CoPuF₆ in R-3
functional: r2SCAN+U shifted to the HSE06 gap
n(0): 1.61
optical permittivity ε_opt: 2.60
index of refraction at 589 nm: 1.67
birefringence Δn at long wavelengths: 0.055
optical anisotropy Δn (589 nm): 0.081
energy at which direct absorption first reaches 1 per micrometre: 2.48 eV

Pb(SH)Br in C2/m
functional: r2SCAN+rVV10 shifted to the HSE06 gap
n(0): 2.38
optical permittivity ε_opt: 5.65
index of refraction at 589 nm: 2.52
birefringence Δn at long wavelengths: 0.063
optical anisotropy Δn (589 nm): 0.080
constringence: 12

Sr₃Sn₂S₇ in Pbam
functional: r2SCAN shifted to the HSE06 gap
n(0): 2.46
optical permittivity ε_opt: 6.05
index of refraction at 589 nm: 2.66
birefringence Δn at long wavelengths: 0.174
optical anisotropy Δn (589 nm): 0.189
energy at which direct absorption first reaches 1 per micrometre: 1.53 eV

MgNiMnO(PO₄)₂ in Pnma
functional: r2SCAN+U shifted to the HSE06 gap
n(0): 1.89
optical permittivity ε_opt: 3.56
index of refraction at 589 nm: 1.95
birefringence Δn at long wavelengths: 0.041
optical anisotropy Δn (589 nm): 0.039
energy at which direct absorption first reaches 1 per micrometre: 3.12 eV

RaLa₂Cr₂TiO₉ in Cmmm
functional: r2SCAN+U shifted to the HSE06 gap
n(0): 2.26
optical permittivity ε_opt: 5.11
index of refraction at 589 nm: 2.34
birefringence Δn at long wavelengths: 0.031
optical anisotropy Δn (589 nm): 0.042
constringence: 22

SnSbAsSe in R3m
functional: r2SCAN+rVV10 shifted to the HSE06 gap
n(0): 2.90
optical permittivity ε_opt: 8.39
index of refraction at 589 nm: 3.45
birefringence Δn at long wavelengths: 0.489
optical anisotropy Δn (589 nm): 0.682
energy at which direct absorption first reaches 1 per micrometre: 2.01 eV

LiInNpBr₆ in P-31c
functional: r2SCAN+rVV10 shifted to the HSE06 gap
n(0): 2.13
optical permittivity ε_opt: 4.55
index of refraction at 589 nm: 1.60
birefringence Δn at long wavelengths: 0.029
optical anisotropy Δn (589 nm): 0.130
energy at which direct absorption first reaches 1 per micrometre: 1.59 eV

Cs2RbPaSe4 in P2/m
functional: r2SCAN+rVV10 shifted to the HSE06 gap
n(0): 2.17
optical permittivity ε_opt: 4.72
index of refraction at 589 nm: 2.36
birefringence Δn at long wavelengths: 0.203
optical anisotropy Δn (589 nm): 0.282
energy at which direct absorption first reaches 1 per micrometre: 2.50 eV

GdTbO₂S in P3m1
functional: r2SCAN shifted to the HSE06 gap
n(0): 2.18
optical permittivity ε_opt: 4.75
index of refraction at 589 nm: 2.24
birefringence Δn at long wavelengths: 0.004
optical anisotropy Δn (589 nm): 0.003
constringence: 29

KAlBr₄ in Pnna
functional: r2SCAN+rVV10 shifted to the HSE06 gap
n(0): 1.72
optical permittivity ε_opt: 2.96
index of refraction at 589 nm: 1.75
birefringence Δn at long wavelengths: 0.006
optical anisotropy Δn (589 nm): 0.006
constringence: 38

Li₂CdPuCl₈ in P2/m
functional: r2SCAN+rVV10 shifted to the HSE06 gap
n(0): 1.89
optical permittivity ε_opt: 3.56
index of refraction at 589 nm: 2.01
birefringence Δn at long wavelengths: 0.107
optical anisotropy Δn (589 nm): 0.218
energy at which direct absorption first reaches 1 per micrometre: 2.28 eV

Rb₂Ni₂UTe₄ in P-1
functional: r2SCAN+rVV10 shifted to the HSE06 gap
n(0): 2.98
optical permittivity ε_opt: 8.85
index of refraction at 589 nm: 2.70
birefringence Δn at long wavelengths: 0.834
optical anisotropy Δn (589 nm): 0.562
energy at which direct absorption first reaches 1 per micrometre: 1.45 eV

Co₂ZrGe₄O₁₂ in P4/nbm
functional: r2SCAN+U shifted to the HSE06 gap
n(0): 1.88
optical permittivity ε_opt: 3.54
index of refraction at 589 nm: 1.91
birefringence Δn at long wavelengths: 0.002
optical anisotropy Δn (589 nm): 0.002
constringence: 41

ordered Rb₀.₅Na₀.₅FeCl₄ in C2/m
functional: r2SCAN+U+rVV10 shifted to the HSE06 gap
n(0): 1.71
optical permittivity ε_opt: 2.92
index of refraction at 589 nm: 1.76
birefringence Δn at long wavelengths: 0.036
optical anisotropy Δn (589 nm): 0.044
constringence: 16

Pb₂CoPuO₈ in P2/m
functional: r2SCAN shifted to the HSE06 gap
n(0): 2.44
optical permittivity ε_opt: 5.97
index of refraction at 589 nm: 2.62
birefringence Δn at long wavelengths: 0.348
optical anisotropy Δn (589 nm): 0.419
energy at which direct absorption first reaches 1 per micrometre: 2.73 eV

Rb₃MoF₇ in Cm
functional: r2SCAN+U shifted to the HSE06 gap
n(0): 1.52
optical permittivity ε_opt: 2.30
index of refraction at 589 nm: 1.53
birefringence Δn at long wavelengths: 0.031
optical anisotropy Δn (589 nm): 0.034
constringence: 61

SnBS₃ in P2₁/c
functional: r2SCAN+rVV10 shifted to the HSE06 gap
n(0): 2.72
optical permittivity ε_opt: 7.40
index of refraction at 589 nm: 2.99
birefringence Δn at long wavelengths: 0.286
optical anisotropy Δn (589 nm): 0.416
energy at which direct absorption first reaches 1 per micrometre: 2.61 eV

Tl₃Y₂CrS₆ in C2/m
functional: r2SCAN shifted to the HSE06 gap
n(0): 2.75
optical permittivity ε_opt: 7.57
index of refraction at 589 nm: 3.10
birefringence Δn at long wavelengths: 0.108
optical anisotropy Δn (589 nm): 0.187
energy at which direct absorption first reaches 1 per micrometre: 1.82 eV

YFeIrO₆ in P-31c
functional: r2SCAN+U shifted to the HSE06 gap
n(0): 2.99
optical permittivity ε_opt: 8.91
index of refraction at 589 nm: 3.07
birefringence Δn at long wavelengths: 0.145
optical anisotropy Δn (589 nm): 0.023
energy at which direct absorption first reaches 1 per micrometre: 1.61 eV

KUS₃ in Pm-3m
functional: r2SCAN+rVV10 shifted to the HSE06 gap
n(0): 2.80
optical permittivity ε_opt: 7.85
index of refraction at 589 nm: 2.82
energy at which direct absorption first reaches 1 per micrometre: 1.60 eV
computed E_onset − Eg: 0.00 eV
energy at which direct absorption first reaches 10 per micrometre: 1.72 eV

Na₃Mg₂F₇ in I4/mmm
functional: r2SCAN shifted to the HSE06 gap
n(0): 1.34
optical permittivity ε_opt: 1.79
index of refraction at 589 nm: 1.34
birefringence Δn at long wavelengths: 0.006
optical anisotropy Δn (589 nm): 0.007
constringence: 110

V3O4F2 in Pmn21
functional: r2SCAN+U shifted to the HSE06 gap
n(0): 2.74
optical permittivity ε_opt: 7.53
index of refraction at 589 nm: 2.83
birefringence Δn at long wavelengths: 0.298
optical anisotropy Δn (589 nm): 0.845
energy at which direct absorption first reaches 1 per micrometre: 1.69 eV

PrBi₂O₄Cl in P4/mmm
functional: r2SCAN shifted to the HSE06 gap
n(0): 2.23
optical permittivity ε_opt: 4.97
index of refraction at 589 nm: 2.32
birefringence Δn at long wavelengths: 0.111
optical anisotropy Δn (589 nm): 0.112
energy at which direct absorption first reaches 1 per micrometre: 2.85 eV

ordered PrOI₀.₅Br₀.₅ in P4mm
functional: r2SCAN+rVV10 shifted to the HSE06 gap
n(0): 2.09
optical permittivity ε_opt: 4.38
index of refraction at 589 nm: 2.15
birefringence Δn at long wavelengths: 0.081
optical anisotropy Δn (589 nm): 0.087
constringence: 29